Task: estimate the r2SCAN+rVV10 result for the reaction Hf-O + H2 → Hf-H + H-O of one molecule with one Hf-O bond in amorphous HfAl2O5 (at one 2.07 Å bond picked for a low product, with the attacked Hf bonded to 7 O, and the leaving O to 2 Al and 1 Hf at angles of 103° and 104° to the bond, with the molecule beside it, before it reacts) (remark: a learned potential made the glass).
Answer: Bader charge of the attacked Hf 2.62 e, Bader charge of the leaving O -1.53 e, Bader charge of the molecule's attacking H -0.03 e and Bader charge of the transferred H 0.00 e